{"compound": "Sc4PSe3", "space_group": "Pm-3m", "system": "-2% biaxial strain in the (111) plane", "method": "TM", "volume [Å³/atom]": 19.3}